Relaxed structures from a DFT study of these cases:
- W on Ga's site with added H near the interface of amorphous HfO2 on amorphous InGaZnO4
- W on Ga's site near the interface of amorphous HfO2 on amorphous InGaZnO4

They can include metastable forms and reference structures, such as a clean host or a free molecule. Learned potentials proposed many of the starting structures, and made any amorphous part.

A periodic cell (Ga19HHf40In20O160WZn20, charge +4), relaxed in r2SCAN:
261
Lattice="11 0 0 0 11 0 0 0 26.3517" pbc="T T T"
O 7.922 1.125 0.075
O 6.11 8.431 0.083
In 1.829 9.398 0.29
O 5.344 0.07 0.379
O 4.413 5.486 0.616
Ga 0.956 4.481 0.733
O 10.451 5.658 0.774
O 3.503 8.262 0.755
Zn 5.558 1.979 0.923
In 9.615 2.24 0.856
O 0.303 8.06 1.201
Zn 7.026 7.487 1.506
O 7.309 5.469 1.588
O 7.67 9.836 1.552
In 2.015 1.239 1.742
Zn 3.618 4.045 1.708
In 5.027 9.64 1.834
In 9.778 9.658 1.876
O 0.842 10.448 1.886
O 3.862 2.213 1.992
O 0.865 2.978 1.971
O 1.876 5.592 2.046
Ga 9.126 5.531 2.089
Zn 7.433 0.65 2.168
O 8.843 7.499 2.17
In 3.739 6.679 2.302
O 6.757 2.481 2.443
O 9.402 0.839 2.592
O 9.318 3.7 2.573
Ga 0.727 6.974 2.631
O 3.367 10.713 2.583
Zn 6.378 4.339 2.845
O 5.48 7.802 2.781
O 4.584 4.666 3.322
O 5.925 10.965 3.394
O 1.86 8.162 3.488
Ga 1.906 10.049 3.509
Zn 4.415 1.227 3.631
O 10.447 6.006 3.583
In 0.195 3.894 3.738
Zn 8.233 2.583 3.922
O 1.303 0.831 4.105
O 10.153 9.296 4.098
In 8.883 7.534 4.311
In 10.251 0.459 4.545
O 7.469 5.87 4.455
O 3.653 6.65 4.524
In 5.713 7.179 4.812
Ga 6.863 10.402 4.857
O 7.213 8.639 5.017
O 10.091 2.639 5.065
O 1.605 4.362 5.12
In 3.665 4.465 5.219
O 2.848 9.928 5.175
O 8.227 0.631 5.279
O 3.823 2.166 5.348
O 6.903 3.073 5.284
Ga 2.796 8.081 5.314
Ga 7.095 4.755 5.897
Zn 0.01 8.806 5.963
In 2.167 0.78 6.097
O 5.816 0.074 6.224
Zn 5.518 2.055 6.25
O 5.426 5.453 6.221
O 9.651 7.271 6.287
O 1.433 7.623 6.42
O 0.15 10.693 6.399
Zn 1.267 5.716 6.542
O 4.5 8.196 6.45
Ga 10.52 3.083 6.804
Ga 7.923 1.004 7.109
O 10.64 4.857 7.141
Ga 4.698 9.899 7.119
O 8.087 4.856 7.428
O 3.01 5.18 7.356
O 0.923 2.017 7.493
Zn 4.475 6.603 7.53
O 3.237 10.879 7.729
O 9.271 2.169 7.887
W 9.373 6.31 7.851
O 8.617 10.477 7.883
O 6.608 2.06 8
In 10.549 0.288 8.332
O 7.959 7.318 8.392
H 0.938 8.732 8.542
O 10.835 7.068 8.671
O 5.641 9.831 8.662
O 0.941 9.578 9.033
Ga 3.298 4.78 9.143
Zn 5.8 0.82 9.193
Zn 1.482 2.532 9.243
In 8.022 3.596 9.169
In 7.599 9.231 9.192
O 4.408 6.315 9.431
O 3.377 3.02 9.48
Ga 2.842 10.438 9.483
O 9.396 5.276 9.594
O 1.781 0.76 10.186
O 2.069 5.589 10.33
O 3.565 8.944 10.323
O 4.369 0.458 10.445
O 6.477 4.38 10.44
O 10.078 10.998 10.369
Ga 10.699 6.483 10.478
O 6.968 10.865 10.497
O 9.569 8.088 10.724
Ga 10.977 9.343 10.723
In 6.121 6.352 10.762
Ga 3.015 7.219 10.757
O 6.527 8.345 10.812
O 8.485 2.695 11.034
O 0.775 3.049 10.99
Ga 5.268 9.816 10.987
O 1.172 7.807 11.17
In 3.292 1.966 11.378
In 8.413 0.655 11.704
Zn 0.618 0.83 11.734
Ga 1.585 4.528 11.864
Zn 6.729 3.239 12.025
O 10.854 5.433 11.99
O 4.37 6.676 12.105
O 3.313 3.886 12.237
In 9.978 3.454 12.275
O 0.406 9.895 12.485
In 8.654 8.126 12.584
O 4.782 9.788 12.799
O 6.801 1.528 12.924
O 7.04 6.937 12.913
O 10.251 1.456 12.988
O 8.447 10.057 13.046
O 2.307 1.141 13.09
Ga 4.306 5.099 13.137
Ga 1.058 8.215 13.087
Zn 5.452 8.079 13.312
O 1.955 6.489 13.443
O 5.989 4.333 13.455
O 0.828 3.805 13.624
O 10.378 7.545 13.677
Zn 3.346 10.492 13.873
Zn 10.037 10.591 13.94
O 9.202 4.591 13.967
Zn 7.514 5.564 14.093
Hf 0.067 5.7 14.26
Hf 1.059 1.988 14.569
O 2.002 8.784 14.615
Hf 6.731 1.088 14.849
O 4.099 5.277 14.957
O 4.902 7.904 15.149
Hf 3.016 7.058 15.285
O 0.276 0.102 15.358
O 8.384 0.149 15.457
O 4.97 2.043 15.54
O 10.274 2.52 15.628
O 7.435 2.836 15.587
Hf 5.598 3.968 15.66
O 2.93 10.935 15.684
O 1.51 5.79 15.818
O 5.677 10.591 15.772
O 2.108 2.709 15.995
O 7.136 5.38 15.989
O 9.999 5.879 16.013
Hf 9.005 4.099 16.206
Hf 9.713 0.876 16.639
Hf 1.433 9.775 16.632
O 7.751 8.213 16.735
Hf 5.922 8.775 16.669
Hf 4.335 0.633 17.029
O 2.652 8.052 17.071
O 10.896 8.207 17.097
Hf 0.46 6.301 17.449
O 10.955 4.138 17.558
O 5.302 4.306 17.555
Hf 1.876 3.366 17.815
O 10.688 10.564 17.847
O 5.256 7.336 17.953
O 5.963 1.408 18.114
O 8.345 4.45 18.057
Hf 9.147 8.719 18.14
O 2.557 10.575 18.127
Hf 6.81 5.933 18.184
O 9.336 1.934 18.294
O 3.511 2.179 18.337
O 5.083 9.94 18.275
O 2.133 5.288 18.538
O 8.172 10.462 18.541
O 1.019 2.036 18.984
Hf 3.644 8.487 19.006
O 8.187 7.153 19.116
Hf 5.304 3.128 19.227
Hf 9.93 3.723 19.306
O 10.623 6.067 19.315
Hf 9.837 0.423 19.68
O 1.731 7.849 19.658
Hf 6.505 0.315 19.807
Hf 2.598 0.83 19.84
O 6.031 5.161 19.834
O 10.036 8.87 20.019
O 6.955 2.439 20.238
O 4.653 1.273 20.428
Hf 1.456 5.85 20.399
O 3.131 9.908 20.535
O 0.655 0.084 20.645
O 8.771 4.773 20.566
O 4.372 7.568 20.623
O 0.543 4.095 20.735
O 9.811 2.196 20.765
O 4.17 3.835 20.77
O 8.266 0.166 20.942
Hf 9.308 6.713 20.913
Hf 0.829 9.082 21.091
O 6.082 9.951 21.41
O 2.352 2.01 21.502
Hf 4.768 5.711 21.578
Hf 7.608 3.623 21.749
O 0.239 7.033 21.751
Hf 0.464 2.359 21.908
O 7.95 7.853 21.859
O 2.638 5.973 22.004
Hf 4.28 9.25 22.238
Hf 4.227 2.365 22.33
O 6.585 5.258 22.363
Hf 8.009 9.794 22.422
O 2.187 8.703 22.6
O 10.158 9.552 22.623
O 4.087 0.245 22.84
O 6.256 2.475 22.888
O 9.032 5.719 22.872
O 5.143 7.456 23.109
O 8.836 2.981 23.224
O 4.248 4.338 23.168
O 0.662 0.909 23.47
O 0.544 3.522 23.532
Hf 1.649 6.982 23.483
Hf 7.327 6.784 23.592
O 8.628 0.183 24.025
O 7.347 8.82 24.132
O 3.398 2.225 24.333
Hf 9.802 4.511 24.352
Hf 10.502 10.482 24.406
O 6.225 0.352 24.5
Hf 7.451 2.014 24.531
O 4.027 9.312 24.529
O 0.17 6.128 24.595
O 3.045 6.338 24.774
Hf 4.228 0.295 24.855
O 5.902 5.897 24.943
O 0.721 8.709 24.942
Hf 1.288 2.14 24.998
Hf 4.134 4.348 25.116
O 8.563 6.434 25.269
Hf 4.628 7.513 25.294
O 8.388 3.628 25.606
O 5.726 3.109 25.688
Hf 7.33 10.096 25.807
O 10.888 0.897 25.945
O 10.891 3.426 25.911
Hf 10.237 7.371 25.897
O 9.39 9.347 25.949
O 2.458 0.442 26.051
O 2.418 3.731 26.147
Zn 6.96 4.82 26.172

A periodic cell (Ga19HHf40In20O160WZn20, charge +3, net moment 1 μB), relaxed in r2SCAN:
261
Lattice="11 0 0 0 11 0 0 0 26.3517" pbc="T T T"
O 7.924 1.117 0.063
O 6.114 8.42 0.076
In 1.832 9.388 0.289
O 5.341 0.061 0.371
O 4.404 5.486 0.602
Ga 0.948 4.471 0.729
O 3.507 8.252 0.747
O 10.439 5.643 0.76
Zn 5.553 1.972 0.925
In 9.611 2.232 0.864
O 0.309 8.043 1.192
Zn 7.023 7.475 1.506
O 7.664 9.836 1.545
O 7.304 5.46 1.593
Zn 3.618 4.045 1.711
In 2.008 1.232 1.756
In 5.031 9.636 1.836
In 9.776 9.65 1.876
O 0.84 10.433 1.874
O 3.858 2.21 1.985
O 0.855 2.97 1.962
O 1.875 5.58 2.034
Ga 9.122 5.523 2.087
Zn 7.435 0.647 2.173
O 8.847 7.498 2.15
In 3.738 6.676 2.313
O 6.771 2.48 2.415
O 9.408 0.827 2.583
O 9.319 3.693 2.571
Ga 0.734 6.965 2.628
O 3.365 10.7 2.573
O 5.483 7.8 2.777
Zn 6.391 4.327 2.88
O 4.585 4.675 3.312
O 5.923 10.966 3.39
O 1.884 8.144 3.465
Ga 1.901 10.034 3.503
Zn 4.407 1.22 3.632
O 10.446 6.003 3.571
In 0.201 3.889 3.739
Zn 8.241 2.577 3.929
O 1.308 0.831 4.081
O 10.169 9.289 4.085
In 8.895 7.535 4.304
O 7.481 5.873 4.442
In 10.259 0.457 4.545
O 3.665 6.652 4.531
In 5.725 7.187 4.814
Ga 6.865 10.408 4.855
O 7.227 8.647 5.003
O 10.094 2.643 5.066
O 1.617 4.377 5.105
O 6.873 3.096 5.238
In 3.681 4.46 5.224
O 2.834 9.924 5.164
O 8.229 0.644 5.266
O 3.824 2.16 5.335
Ga 2.809 8.081 5.322
Ga 7.107 4.761 5.891
Zn 0.018 8.808 5.974
In 2.175 0.783 6.091
O 5.824 0.074 6.227
O 5.446 5.471 6.223
Zn 5.515 2.062 6.254
O 9.661 7.274 6.281
O 1.44 7.622 6.417
O 0.158 10.695 6.393
Zn 1.281 5.713 6.54
O 4.51 8.206 6.45
Ga 10.525 3.088 6.809
Ga 7.93 1.002 7.108
O 10.655 4.863 7.148
Ga 4.717 9.901 7.136
O 8.107 4.852 7.414
O 3.026 5.187 7.351
O 0.935 2.024 7.489
Zn 4.493 6.61 7.533
O 3.245 10.87 7.728
W 9.379 6.314 7.846
O 9.274 2.173 7.89
O 8.633 10.476 7.88
O 6.611 2.066 7.986
In 10.559 0.305 8.331
O 7.96 7.319 8.376
H 0.951 8.746 8.55
O 10.835 7.079 8.67
O 5.661 9.823 8.677
O 0.953 9.592 9.042
Ga 3.306 4.787 9.139
Zn 5.826 0.828 9.199
Zn 1.496 2.537 9.242
In 8.013 3.599 9.171
In 7.628 9.229 9.2
O 4.407 6.329 9.435
O 3.385 3.03 9.487
Ga 2.854 10.444 9.486
O 9.389 5.291 9.599
O 1.811 0.776 10.198
O 2.07 5.593 10.327
O 3.572 8.948 10.333
O 10.096 0.021 10.384
O 4.39 0.455 10.442
O 6.458 4.371 10.441
Ga 10.689 6.5 10.478
O 6.989 10.866 10.502
O 9.568 8.117 10.718
Ga 10.989 9.361 10.729
In 6.122 6.354 10.761
Ga 3.014 7.224 10.754
O 6.554 8.347 10.831
O 0.758 3.051 10.99
Ga 5.282 9.815 10.981
O 8.48 2.702 11.05
O 1.166 7.812 11.174
In 3.334 1.971 11.382
In 8.42 0.666 11.712
Zn 0.62 0.87 11.714
Ga 1.58 4.527 11.849
Zn 6.703 3.228 12.018
O 10.856 5.446 11.991
O 4.365 6.684 12.112
O 3.305 3.895 12.247
In 9.969 3.473 12.274
O 0.439 9.914 12.489
In 8.625 8.145 12.568
O 4.789 9.8 12.8
O 6.801 1.525 12.937
O 7.025 6.953 12.943
O 10.28 1.477 13.01
O 2.323 1.161 13.104
Ga 4.308 5.106 13.137
Ga 1.05 8.224 13.093
O 8.472 10.077 13.064
Zn 5.433 8.084 13.318
O 5.987 4.33 13.464
O 1.95 6.51 13.458
O 0.828 3.83 13.628
O 10.361 7.557 13.665
Zn 3.368 10.535 13.86
Zn 10.081 10.591 13.925
O 9.202 4.605 13.976
Zn 7.511 5.568 14.094
Hf 0.06 5.719 14.26
Hf 1.051 2.011 14.546
O 1.949 8.769 14.662
Hf 6.74 1.091 14.861
O 4.096 5.28 14.961
O 4.878 7.917 15.159
Hf 3.003 7.055 15.292
O 0.292 0.118 15.366
O 8.388 0.156 15.484
O 4.971 2.043 15.546
O 10.273 2.54 15.628
O 7.436 2.846 15.59
Hf 5.596 3.97 15.657
O 2.961 10.889 15.687
O 1.507 5.774 15.825
O 5.691 10.595 15.784
O 2.109 2.686 15.997
O 7.129 5.386 15.995
O 10.001 5.894 16.022
Hf 9.006 4.114 16.203
Hf 9.73 0.891 16.633
Hf 1.429 9.765 16.624
O 7.742 8.21 16.74
Hf 5.912 8.777 16.672
Hf 4.331 0.632 17.029
O 2.632 8.028 17.092
O 10.888 8.21 17.104
Hf 0.469 6.31 17.455
O 10.954 4.142 17.56
O 5.298 4.302 17.557
Hf 1.873 3.365 17.808
O 10.662 10.558 17.852
O 5.25 7.334 17.957
O 5.959 1.403 18.122
O 8.342 4.448 18.058
Hf 9.136 8.72 18.141
O 2.541 10.579 18.125
Hf 6.804 5.931 18.183
O 9.329 1.927 18.298
O 3.508 2.179 18.34
O 5.065 9.935 18.272
O 2.136 5.283 18.547
O 8.143 10.445 18.572
O 1.014 2.038 18.977
Hf 3.635 8.481 19.008
O 8.184 7.147 19.115
Hf 5.299 3.126 19.228
Hf 9.927 3.719 19.303
O 10.621 6.062 19.316
Hf 9.823 0.418 19.683
O 1.721 7.843 19.663
Hf 6.502 0.312 19.816
Hf 2.59 0.827 19.837
O 6.022 5.161 19.833
O 10.027 8.864 20.022
O 6.95 2.439 20.241
O 4.645 1.269 20.431
Hf 1.451 5.843 20.404
O 3.124 9.905 20.533
O 0.647 0.08 20.64
O 8.765 4.766 20.561
O 4.363 7.563 20.625
O 0.536 4.092 20.739
O 9.807 2.194 20.764
O 4.163 3.83 20.77
Hf 9.303 6.705 20.911
O 8.259 0.174 20.959
Hf 0.818 9.078 21.093
O 6.078 9.942 21.41
O 2.344 2.006 21.5
Hf 4.762 5.705 21.58
Hf 7.61 3.618 21.754
O 0.231 7.027 21.753
Hf 0.457 2.355 21.913
O 7.948 7.843 21.858
O 2.632 5.969 22.006
Hf 4.275 9.241 22.239
Hf 4.221 2.358 22.329
O 6.58 5.249 22.361
Hf 8.007 9.785 22.423
O 2.182 8.699 22.598
O 10.157 9.544 22.619
O 4.081 0.236 22.838
O 6.252 2.47 22.884
O 9.023 5.702 22.867
O 5.141 7.445 23.105
O 8.837 2.968 23.226
O 4.242 4.331 23.166
O 0.658 0.902 23.466
O 0.54 3.517 23.533
Hf 1.641 6.981 23.486
Hf 7.321 6.775 23.593
O 8.626 0.171 24.02
O 7.344 8.813 24.128
O 3.394 2.215 24.328
Hf 9.793 4.506 24.358
Hf 10.498 10.473 24.409
O 6.221 0.345 24.493
Hf 7.446 2.008 24.532
O 4.027 9.301 24.525
O 0.163 6.121 24.592
O 3.038 6.332 24.767
Hf 4.224 0.287 24.855
O 5.9 5.888 24.941
O 0.719 8.699 24.937
Hf 1.284 2.128 25
Hf 4.126 4.339 25.116
O 8.56 6.428 25.26
Hf 4.623 7.501 25.303
O 8.373 3.628 25.6
O 5.716 3.098 25.682
Hf 7.326 10.09 25.805
O 10.883 0.884 25.939
O 10.88 3.411 25.907
Hf 10.232 7.365 25.899
O 9.387 9.338 25.943
O 2.454 0.437 26.046
O 2.406 3.726 26.132
Zn 6.94 4.806 26.185

A periodic cell (Ga19HHf40In20O160WZn20, charge +4), relaxed in HSE06:
261
Lattice="11 0 0 0 11 0 0 0 26.3517" pbc="T T T"
O 7.878 1.111 0.05
O 6.115 8.424 0.077
In 1.838 9.385 0.312
O 5.347 0.035 0.358
Ga 0.979 4.542 0.715
O 4.434 5.251 0.7
O 3.517 8.246 0.744
In 9.514 2.236 0.803
O 10.464 5.688 0.763
Zn 5.597 1.959 0.899
O 0.283 8.101 1.22
Zn 7.058 7.48 1.491
O 7.703 9.828 1.527
O 7.337 5.439 1.608
In 2.053 1.213 1.732
In 5.028 9.616 1.815
Zn 3.414 3.931 1.852
In 9.789 9.67 1.885
O 0.857 10.469 1.887
O 3.938 2.121 1.976
O 1.895 5.746 1.967
O 1.276 3.154 2.078
Ga 9.156 5.524 2.09
Zn 7.441 0.619 2.185
In 3.828 6.596 2.23
O 8.853 7.487 2.184
O 6.861 2.5 2.373
O 9.442 3.676 2.52
O 9.411 0.854 2.583
O 3.365 10.653 2.588
Ga 0.721 7.017 2.653
O 5.504 7.779 2.743
Zn 6.283 4.3 2.765
O 4.527 4.617 3.357
O 5.94 10.953 3.373
Ga 1.902 10.071 3.545
O 10.454 5.99 3.564
Zn 4.394 1.167 3.656
In 0.237 3.91 3.746
O 1.656 8.238 3.666
Zn 8.269 2.63 3.883
O 1.289 0.815 4.128
O 10.054 9.334 4.1
In 8.849 7.548 4.313
O 3.648 6.717 4.444
O 7.455 5.919 4.482
In 10.229 0.465 4.552
In 5.692 7.197 4.794
Ga 6.858 10.414 4.864
O 7.181 8.652 5.016
O 10.118 2.652 5.054
O 1.612 4.427 5.131
O 6.922 3.105 5.25
In 3.652 4.479 5.249
O 2.915 9.959 5.202
O 8.215 0.646 5.294
Ga 2.791 8.097 5.322
O 3.806 2.17 5.351
Ga 7.083 4.78 5.889
Zn 0.029 8.79 5.91
In 2.154 0.785 6.111
O 5.76 0.093 6.172
Zn 5.533 2.074 6.208
O 5.4 5.458 6.199
O 9.671 7.243 6.262
O 4.493 8.185 6.447
O 0.138 10.684 6.392
O 1.464 7.656 6.479
Zn 1.265 5.745 6.584
Ga 10.517 3.088 6.804
Ga 7.931 1.043 7.114
Ga 4.639 9.918 7.054
O 10.635 4.856 7.151
O 8.072 4.886 7.428
O 3.013 5.177 7.376
O 0.903 2.005 7.495
Zn 4.472 6.606 7.537
O 3.209 10.893 7.738
W 9.379 6.321 7.839
O 9.268 2.191 7.89
O 8.592 10.509 7.894
O 6.6 2.069 7.983
In 10.534 0.264 8.32
O 8.003 7.364 8.357
H 0.946 8.746 8.53
O 5.6 9.861 8.594
O 10.83 7.054 8.671
O 0.933 9.578 9.038
In 7.52 9.244 9.129
Zn 5.766 0.816 9.159
Zn 1.49 2.511 9.242
In 8.031 3.624 9.175
Ga 3.306 4.783 9.158
O 4.417 6.307 9.439
O 3.369 3.027 9.5
Ga 2.848 10.438 9.489
O 9.382 5.289 9.579
O 1.789 0.754 10.2
O 2.086 5.591 10.342
O 3.568 8.944 10.324
O 10.08 10.994 10.36
O 4.362 0.462 10.454
O 6.508 4.403 10.458
Ga 10.681 6.481 10.481
O 6.943 10.858 10.47
O 9.588 8.067 10.75
Ga 10.976 9.332 10.722
In 6.107 6.358 10.781
Ga 3.017 7.222 10.768
O 6.495 8.342 10.758
O 8.496 2.692 11.031
O 0.77 3.044 10.989
Ga 5.26 9.824 10.997
O 1.185 7.808 11.182
In 3.277 1.959 11.382
In 8.392 0.647 11.665
Zn 0.609 0.817 11.73
Ga 1.584 4.515 11.85
Zn 6.742 3.246 12.037
O 10.862 5.421 11.979
O 4.369 6.664 12.116
O 3.309 3.874 12.244
In 9.985 3.447 12.275
O 0.392 9.886 12.483
In 8.677 8.138 12.594
O 4.784 9.786 12.801
O 6.817 1.525 12.919
O 7.058 6.964 12.903
O 10.27 1.468 12.995
O 8.451 10.068 13.013
O 2.307 1.139 13.094
Ga 4.293 5.089 13.148
Ga 1.05 8.213 13.091
Zn 5.453 8.079 13.319
O 5.986 4.342 13.462
O 1.952 6.492 13.457
O 0.829 3.809 13.619
O 10.378 7.535 13.677
Zn 3.342 10.495 13.874
Zn 10.024 10.623 13.934
O 9.203 4.592 13.952
Zn 7.514 5.576 14.085
Hf 0.075 5.694 14.254
Hf 1.049 1.992 14.559
O 1.99 8.778 14.622
Hf 6.74 1.089 14.844
O 4.099 5.274 14.965
O 4.897 7.9 15.151
Hf 3.012 7.058 15.289
O 0.283 0.111 15.369
O 8.402 0.163 15.447
O 4.986 2.042 15.542
O 10.273 2.525 15.631
O 7.436 2.839 15.581
Hf 5.606 3.968 15.664
O 2.947 10.907 15.695
O 1.51 5.793 15.825
O 5.697 10.594 15.775
O 2.101 2.693 15.993
O 7.142 5.377 15.987
O 10.007 5.869 16.004
Hf 9.001 4.104 16.199
Hf 9.724 0.88 16.641
Hf 1.438 9.768 16.633
O 7.76 8.251 16.733
Hf 5.92 8.771 16.67
Hf 4.341 0.626 17.028
O 2.663 8.055 17.075
O 10.899 8.195 17.115
Hf 0.449 6.284 17.451
O 10.953 4.134 17.562
O 5.326 4.298 17.566
Hf 1.874 3.359 17.808
O 10.668 10.55 17.849
O 5.279 7.324 17.958
O 5.954 1.393 18.133
O 8.356 4.442 18.055
Hf 9.146 8.72 18.144
O 2.545 10.583 18.13
Hf 6.81 5.909 18.206
O 5.061 9.922 18.249
O 9.347 1.92 18.304
O 3.511 2.179 18.332
O 2.121 5.277 18.542
O 8.165 10.456 18.577
O 1.025 2.043 18.986
Hf 3.647 8.476 19.009
O 8.197 7.143 19.112
Hf 5.296 3.114 19.236
Hf 9.938 3.711 19.311
O 10.632 6.058 19.328
Hf 9.835 0.409 19.689
O 1.736 7.839 19.669
Hf 6.515 0.324 19.828
Hf 2.591 0.829 19.838
O 6.046 5.13 19.857
O 10.033 8.864 20.03
O 6.951 2.431 20.241
O 4.643 1.28 20.43
Hf 1.453 5.845 20.406
O 3.141 9.902 20.527
O 0.661 0.068 20.638
O 8.778 4.764 20.567
O 4.366 7.551 20.623
O 9.827 2.183 20.767
O 4.162 3.839 20.775
O 0.536 4.094 20.755
Hf 9.314 6.705 20.911
O 8.27 0.169 20.964
Hf 0.824 9.068 21.096
O 6.088 9.948 21.408
O 2.34 2.011 21.502
Hf 4.756 5.702 21.597
Hf 7.588 3.642 21.744
O 0.242 7.028 21.756
Hf 0.458 2.359 21.922
O 7.965 7.841 21.873
O 2.631 5.963 22.019
Hf 4.277 9.265 22.222
Hf 4.209 2.372 22.331
O 6.575 5.267 22.383
Hf 8.016 9.786 22.427
O 2.188 8.691 22.598
O 10.161 9.546 22.634
O 4.079 0.254 22.832
O 6.241 2.474 22.863
O 9.03 5.705 22.877
O 5.137 7.461 23.103
O 8.797 3.003 23.229
O 4.244 4.337 23.182
O 0.654 0.915 23.48
Hf 1.666 6.976 23.496
O 0.495 3.506 23.569
Hf 7.34 6.776 23.596
O 8.62 0.166 24.023
O 7.33 8.809 24.127
O 3.389 2.215 24.338
Hf 9.791 4.518 24.37
Hf 10.499 10.482 24.412
O 6.216 0.342 24.476
Hf 7.413 2.015 24.508
O 4.021 9.333 24.492
O 0.18 6.127 24.597
Hf 4.225 0.308 24.845
O 3.069 6.361 24.811
Hf 1.266 2.148 25.019
O 5.901 5.915 24.977
O 0.736 8.713 24.962
Hf 4.133 4.329 25.144
Hf 4.651 7.562 25.23
O 8.585 6.424 25.262
O 5.741 3.071 25.642
O 8.384 3.611 25.615
Hf 7.327 10.092 25.793
O 10.859 0.907 25.947
Hf 10.248 7.385 25.898
O 9.391 9.339 25.926
O 10.883 3.413 26.002
O 2.447 0.431 26.055
O 2.366 3.765 26.052
Zn 6.949 4.805 26.186
